We ran PBEsol on Cs2Ge2Cl3Br3 (space group Cm) (at 2 GPa) and found that its volume is 29.1 Å³ per atom.